Calculated properties

r²SCAN+rVV10 run on OH-terminated α-cristobalite SiO2(101) with 4.9 single Si-OH groups per nm², loss peak (mostly the O-H stretch of OH bonded to Si and Zr) in the infrared difference spectrum (after less before, reacting groups only, field normal to the surface, 20 cm-1 line width) of the step Zr-O-H* + Hf(NMe2)4 → Zr-O-Hf(NMe2)3* + HNMe2 (earlier: ZrCl4 binds at O-H and loses Cl as HCl, then H2O replaces the grafted group's Cl with OH, releasing HCl (three times)), computational cell 1.6 nm² in area (remark: not checked against measurements; the product may have lower forms) finished: IR band strength lost per cell, taken as that of one line with the same peak amplitude = 13 km/mol
r²SCAN+rVV10 run on amorphous InGaZnO4 with 6.9 OH per nm², loss peak (mostly the bend of OH bonded to Hf and In) in the infrared difference spectrum (after less before, reacting groups only, field normal to the surface, 20 cm-1 line width) of the step O-HfCl3* + H2O → O-HfCl2(OH)* + HCl (earlier: HfCl4 binds at O-H and loses Cl as HCl), 1.2 nm² cell (remark: not checked against measurements; one small patch, and a learned potential made the glass; other bonds also changed, which the equation doesn't show; the product may have lower forms) finished: IR band strength lost per cell, taken as that of one line with the same peak amplitude = 15 km/mol
r²SCAN+rVV10 run on bare molybdenum (110) substrate, loss peak (mostly the antisymmetric stretch of H bonded to Mo and Si; the higher in wavenumber of 2 such) in the infrared difference spectrum (after less before, reacting groups only, field normal to the surface, 20 cm-1 line width) of the step SiH2Cl* → SiH2* + Cl* (earlier: SiH2Cl2 dissociates at its bond to Cl), computational cell 1.1 nm² in area (remark: not checked against measurements; the product may have lower forms) finished: IR band strength lost per cell, taken as that of one line with the same peak amplitude = 3.9 km/mol